| Formula | Symmetry | System | Theory | Remark | Result |
|---|---|---|---|---|---|
| β-Si3N4 | - | Si-site C next to Si-site C, net magnetization 0 μB (q = 0), 1 μB (q = -1), metastable geometry for q = -1 | DFT (r2SCAN) | one charge is never the lowest (negative U); the pair isn't bound at some charges; such energies were too low in their lab check | E_em for electron capture at q = 0 (vertical, if radiative) 1.10 eV; optical ionization energy (vertical) for electron detrapping from charge -1 2.96 eV; vertical emission energy for radiative hole capture at charge state -1 2.02 eV; vertical photoionization energy for hole emission from charge state 0 3.89 eV |
| alpha-quartz SiO2 | P3221 | C on Si's site next to a vacancy of O, net spin 0 μB at charge +2 and 1 μB at charge +1, in a metastable form at charge +1 | HISS | one charge is never the lowest (negative U); an unsure charge correction; such values missed their lab check | E_em for electron capture at q = +2 (vertical, if radiative) 1.77 eV; optical ionization energy (vertical) for electron detrapping from charge +1 6.68 eV; vertical emission energy for radiative hole capture at charge state +1 2.29 eV; vertical photoionization energy for hole emission from charge state +2 7.21 eV |
| AlN | - | Al-site Ag, μ_tot(q = +1) = 3 μB, μ_tot(q = 0) = 2 μB | DFT (r2SCAN) | such energies were too low in their lab check | E_em for electron capture at q = +1 (vertical, if radiative) 3.86 eV; optical ionization energy (vertical) for electron detrapping from charge 0 4.75 eV; vertical emission energy for radiative hole capture at charge state 0 0.16 eV; vertical photoionization energy for hole emission from charge state +1 1.05 eV |
| beta-Ga2O3 | - | O vacancy next to Ga-site Zr, 6 O around the Ga site (mean 2.00 Å) and 3 Ga around the O site (mean 1.87 Å), M = 1 μ_B for charge +2, 0 μ_B for charge +1, charge +2 in its metastable form | HISS | one charge is never the lowest (negative U); the pair isn't bound at some charges; such values missed their lab check | E_em for electron capture at q = +2 (vertical, if radiative) 1.55 eV; optical ionization energy (vertical) for electron detrapping from charge +1 4.65 eV |
| zinc-blende CdTe | F-43m | interstitial Te, net spin 1 μB at charge +1 and 0 μB at charge 0 | hybrid DFT (HSE06) | such energies were too low in their lab check | E_em for electron capture at q = +1 (vertical, if radiative) 0.89 eV; optical ionization energy (vertical) for electron detrapping from charge 0 1.43 eV; vertical emission energy for radiative hole capture at charge state 0 0.08 eV; vertical photoionization energy for hole emission from charge state +1 0.62 eV |
| HfZrO4 | Pc | W on Hf's site next to interstitial H, net spin 2 μB at charge -1 and 1 μB at charge -2, in a metastable form at charge -1 | DD-r2SCAN | the host also self-traps holes; such values missed their lab check | vertical emission energy for radiative hole capture at charge state -2 3.74 eV; vertical photoionization energy for hole emission from charge state -1 6.23 eV |
| monoclinic HfO2 | P21/c | Mg on Hf's site next to a vacancy of O, on the O site with 3 Hf neighbours at a mean 2.08 Å, net spin 1 μB at charge +1 and 0 μB at charge 0 | HISS | one charge is never the lowest (negative U); such values missed their lab check | E_em for electron capture at q = +1 (vertical, if radiative) 3.63 eV |
| GaN | - | Ga-site Fe next to Ga-site B, μ_tot(q = +1) = 4 μB, μ_tot(q = 0) = 5 μB | hybrid DFT (HSE06) | may be a broken-symmetry spin state; such energies were too low in their lab check | E_em for electron capture at q = +1 (vertical, if radiative) 1.83 eV; vertical photoionization energy for hole emission from charge state +1 1.38 eV |